Computed values

La2CuScO6 (space group P21/c) by r²SCAN → maximum local magnetic moment 1.03 μ_B, net magnetization 0.00 T, E(lowest non-FM order) − E(FM) -18 meV per magnetic atom
D03 triiron aluminide by r²SCAN → ρ 6.67 g/cc, energy relative to the most stable decomposition products 46 meV per atom, cohesive energy 4.54 eV/atom, Fermi-level density of states 1.13 per eV per atom [experiment: density = 6.7 g/cm³]
ThAl<sub>4</sub>C<sub>4</sub> (space group I4/m) by r²SCAN → energy relative to the most stable decomposition products -28 meV per atom
Be<sub>4</sub>ThN<sub>4</sub> (space group P4/nbm) by r²SCAN → formation energy per atom -1.36 eV/atom